First-principles data

HfBiZn in P4/mmm ((1,1) superlattice) was studied in PBEsol, where its bulk modulus equals 61 GPa.
Sr2TiSnO6 in P4/mmm was studied in LDA (remark: doubtful), where its hole mass (harmonic mean over directions) equals 1.044 m_e.